With BEEF-vdW, we obtain for neutral interstitial polonium in Pb2Bi2S3Po2 [P-3m1] (simulation box of 36 atoms) (remark: doubtful) a total magnetic moment per cell of 0.222 μ_B and a largest atomic spin magnetic moment of 0.049 μ_B.

With LAK, we obtain for HfZrSe4 [Pc] (remark: doubtful) an effective mass of electrons of 1.36 m0.

Calculations on a CaCoF4(001) slab [I41/a] (t_film = 10.9 Å) with r2SCAN+rVV10 yield a surface energy σ of 0.80 J m⁻².

Calculations on a hafnium substitutional on aluminum in monoclinic aluminium niobate [C2/m] (1-in-6 replacement) with Hartree-Fock yield a total magnetic moment per cell of 1 μ_B and a largest atomic spin magnetic moment of 0.508 μ_B.

With optPBE-vdW, we obtain for MgHfFe4 [F-43m] a density of states N(E) averaged over approximately EF ± 0.4 eV of 0.916 states/eV per atom, a spin polarisation of the electronic states near the Fermi level of -4.27 % and a largest atomic spin magnetic moment of 1.663 μ_B.

With DFT (LDA), we obtain for a zinc substitutional on silver in AgCuGa4 [P4/mmm] (1-in-4 replacement) a density of states N(E) averaged over approximately EF ± 0.4 eV of 0.302 states/eV per atom.

Calculations on a neutral Te vacancy (6-fold site) in TaTe5 [Cmcm] (36-atom cell, Ta-rich) with HSE06+D3(BJ) (remark: doubtful: it includes the strain energy of another functional's geometry) yield an E_form of 0.66 eV.

With DFT (r2SCAN), we obtain for Ni4Al [C2/m] a density of states N(E) averaged over approximately EF ± 0.4 eV of 1.266 states/eV per atom.

Calculations on an YScIn2N4(100) slab [I-4m2] (t_film = 7.1 Å) with DFT (r2SCAN) yield a calculated Eg (direct) of 1.342 eV.

Calculations on Fe2Co3Ge [P-3m1] with DFT (r2SCAN) yield a net spin moment of 1.80 μB/atom.

Calculations on a Mg2YPd4Al(11-20) slab [R-3m] (t_film = 6.8 Å) with DFT (r2SCAN) yield a density of states N(E) averaged over approximately EF ± 0.2 eV of 0.453 states/eV per atom.

With hybrid DFT (HSE06), we obtain for a CaAu3Sn3(110) slab [P21/m] (t_film = 8.0 Å) (remark: doubtful: it includes the strain energy of another functional's geometry) a surface energy σ of 0.54 J m⁻².

Calculations on a two-dimensional (2D) nanosheet of VSn2Se6 [R-3] (1L) with r2SCAN+D3(BJ) (remark: not the ground state; doubtful: the cells may differ in a second way, such as a distortion that only some of them made, so their differences needn't come from the stated change) yield an energy of cleavage of 0.35 J m⁻².

With TM, we obtain for Ag2FeSnSeS3 [Pmn21] (remark: not the ground state) a net spin moment of 0.50 μB/atom.

With hybrid DFT (HSE06), we obtain for SrMg2SnSi [I4mm] a density of states N(E) averaged over approximately EF ± 0.4 eV of 0.251 states/eV per atom.

Calculations on an aluminum substitutional on tantalum in wolframite-type gallium tantalate (1-in-4 replacement) with DFT (PBEsol) yield a ΔE_sub of 5.02 eV.

With optB86b-vdW, we obtain for a bismuth substitutional on tin in strontium orthostannate (Sr2SnO4) [P42/ncm] (1-in-4 replacement) (remark: doubtful) a total magnetic moment per cell of 0.375 μ_B and a largest atomic spin magnetic moment of 0.074 μ_B.

Calculations on a Ta2TiO6(001) slab [P42/mnm] (t_film = 8.9 Å) with DFT (r2SCAN) yield a largest atomic spin magnetic moment of 0.000 μ_B.

Calculations on a Pt4ZnAl3(100) slab [I4/mmm] (t_film = 10.0 Å) with vdW-DF3-opt1 (remark: doubtful) yield a density of states N(E) averaged over approximately EF ± 0.2 eV of 0.371 states/eV per atom.

Calculations on CoAu2Ga2 [P3m1] with PBEsol+DMFT yield a calculated band gap of 0.00 eV.

Calculations on an YCo2P2(100) slab [P4/nmm] (t_film = 3.9 Å) with SevenNet-0 (machine-learned potential) yield a surface energy σ of 1.24 J m⁻².

Calculations on neutral antisite sodium on the thallium sublattice in Na2TlAs [P21/m] (simulation box of 32 atoms) with DFT (r2SCAN) yield a calculated maximum bandgap in the neighbourhood of the Fermi energy of 0.615 eV and a calculated energy separation between the highest filled and lowest empty states of 0.615 eV.

With HISS, we obtain for an Y2ZnAl(110) slab [Fm-3m] (t_film = 5.0 Å) a density of states N(E) averaged over approximately EF ± 0.2 eV of 0.739 states/eV per atom.

With DFT (r2SCAN), we obtain for a cadmium substitutional on gold in purple plague (AuAl2) [Fm-3m] (1-in-8 replacement) a density of states N(E) averaged over approximately EF ± 0.4 eV of 0.268 states/eV per atom.

With GAM, we obtain for a selenium substitutional on gallium in spinel zinc gallate (1-in-8 replacement) a total magnetic moment per cell of 0.998 μ_B and a largest atomic spin magnetic moment of 0.429 μ_B.

Calculations on a thin (001)-oriented layer of Ba2Sr2Zn (thickness t ≈ 13 Å (ordered-cell indices), Ca substitution at the outermost Sr sites) with HSE12s yield a calculated band gap of 0.00 eV.

Calculations on MgZn2HgTe4 [I-4] with SCAN+rVV10 yield a directionally averaged hole effective mass (harmonic mean) of 0.204 m0.

Calculations on Y substituting for Ta (site 3 of 3) in TaSe2 [P-6m2] (6.25% Y) with rVV10 yield a density of states N(E) averaged over approximately EF ± 0.4 eV of 0.641 states/eV per atom.

Calculations on a LaZnGa3(001) slab [P21/m] (t_film = 5.7 Å) with DFT (r2SCAN) yield a density of states N(E) averaged over approximately EF ± 0.2 eV of 0.313 states/eV per atom.

Calculations on a Sc4PdZnGa2(11-20) slab [R-3m] (t_film = 11.7 Å) with SevenNet-0 (machine-learned potential) yield a surface energy σ of 1.02 J m⁻².

With DFT (r2SCAN), we obtain for a ScV2B6(10-10) slab [P6/mmm] (t_film = 18.1 Å) an average nearest-neighbour interatomic distance of 1.922 angstrom, a distance between the top and bottom atomic planes of the slab of 16.71 angstrom and a minimum atomic pair distance r_min of 1.699 angstrom.

Calculations on TiCrIrZn [F-43m] with vdW-DF-cx+SOC yield a net spin moment of 0.73 μB/atom.